DFT results

Calculations on a H–C defect pair (H_i–C_Si) in diamond cubic Si (total magnetization (μB): 1 for q = 0, 0 for q = -1) with DD-r2SCAN (remark: such values missed their lab check) yield a vertical photoionization energy (electron release from charge -1) of 0.16 eV and a vertical emission energy if radiative (hole capture at charge -1) of 0.99 eV.
With ωB97M-V//r2SCAN+rVV10, we obtain for the ligand transfer F* + GeCl4 → Cl* + GeFCl3, which hands Cl to a top Zn atom (originally bonded to 4 F and 1 O) on fluorinated ZnO(10-10) in the wurtzite structure, 11.9×10¹⁴ F/cm² (surface unit cell of 1.34 nm²) (remark: not checked against measurements; the surface is metastable, as it has a lower form) an adsorption energy before reaction (negative if bound) of -0.57 eV, a reaction energy (from the separated reactants to the separated products) of -0.43 eV, a reaction energy (from the separated reactants to the adsorbed products, before desorption) of -0.94 eV and a desorption energy of the gaseous product of 0.51 eV.
Calculations on the second transition state for Si-N bond cleavage in the silicon nitride cluster model Si(OH)3-NH2 by H3PO4 in water (2 further explicit waters, etchant at 1 mol/L, associative path; at this point: Si-N breaks) with ωB97M-V/SMD//B3LYP-D4 yield a Si-N Wiberg bond order (bond to the leaving group) of 0.18, an intrinsic atomic orbital charge on the central Si of 1.92 e and an intrinsic atomic orbital charge on the leaving N of -0.84 e.
Calculations on the reaction Si2H6(g) + Cl* → SiH3* + SiH3Cl(g) (exchange with a surface group; the two bonds swap partners) at a surface Ge atom next to Ge on chlorine-covered silicon (001) 2×1 surface (surface cell area 2.36 nm²) with rev-vdW-DF2//r2SCAN+rVV10 (remark: not checked against measurements) yield an activation barrier (from the adsorbed state) of 2.00 eV, a transition-state energy (relative to the separated reactants) of 1.78 eV and a reverse barrier (from the adsorbed products) of 2.28 eV.